Simulation summary

Crystal & Symmetry & Case & Method & Remark & Result & measured \\
\hline
BiSb$_3$Te$_6$ & Pm & temperature: 300, bands: hse06, doping: 19 & r2SCAN's bands fitted to HSE06's (with spin-orbit coupling) & - & band gap E$_g$ used in the calculation (HSE06 including spin–orbit interaction, overlap counted as negative) 0.13 eV & - \\
NiBa$_3$O$_4$ & R-3 & - & HSE06 & the magnetic order is undecided & net magnetization 0.25 μ_B/atom & - \\
Bi$_3$Ga$_4$As & I-42m & - & r2SCAN+rVV10 & - & rigidity modulus 29 GPa; modulus of elasticity 73 GPa & - \\
Ga$_2$InTe$_3$(20-1) surface & C2/m & - & r2SCAN+rVV10 & - & E$_{vac}$ − E$_{VBM}$ 5.22 eV & - \\
Cd$_5$Se$_4$S & P3m1 & - & HSE06 & - & theoretical E$_{gap}$ 1.57 eV & - \\
TiZrC & Imma & spin-orbit: if heavy & r2SCAN & - & electrical resistivity of a square nanowire 8 nm wide at 300 K (r2SCAN, with any SOC correction) 58.9 micro-ohm cm & - \\
AlAg$_2$BS$_4$(102) surface & I-4 & - & r2SCAN+rVV10 & - & surface energy per unit area 0.64 J/m^2 & - \\
double perovskite barium indium tantalate & - & - & r2SCAN+rVV10 & - & crystallographic density D$_x$ 7.80 g/cm3; signed distance to the hull of all other phases (positive above) -78 meV/atom; energy of cohesion 6.31 eV per atom & - \\
Cu2HgSiS4 & Pmn21 & - & HSE06 & - & theoretical E$_{gap}$ 1.68 eV & - \\
Cu$_2$SiSe$_3$ & Cc & - & r2SCAN & - & crystallographic density D$_x$ 5.25 g/cm3; signed distance to the hull of all other phases (positive above) 19 meV/atom; energy of cohesion 3.69 eV per atom & density 5.15 g/cm³ (β, monoclinic) \\
sulvanite-type NbCu$_3$Te$_4$ & - & - & r2SCAN+rVV10 & - & largest squared coupling factor of the longitudinal thickness mode 0.2 %; piezoelectric charge coefficient d$_{33}$ along the direction of its maximum 2.3 pC/N; maximum longitudinal piezoelectric stress coefficient 0.11 C/m2; maximum e$_{31}$,f 0.10 C/m2; maximum longitudinal piezoelectric voltage coefficient 26.2 mV m/N; largest ratio of the squared effective piezoelectric coefficient e$_{31}$,f to the absolute permittivity 0.1 GPa & - \\
CrFeY$_2$O$_6$ & P2$_1$/c & - & r2SCAN+U & - & largest site-resolved magnetic moment 3.97 Bohr magnetons; net magnetization 0.21 T; ferromagnetic stabilization energy relative to the lowest competing magnetic order -42 meV per magnetic atom & - \\